Computed values

boundary diffusion of Mn along the Σ5 (001) TGB in face-centered cubic Cu / r2SCAN meta-GGA (remark: this method missed its lab check; may depend on the cell's width) / energy of the Mn interstitial/interstitialcy relative to the lowest-energy Mn configuration there: 0.60 eV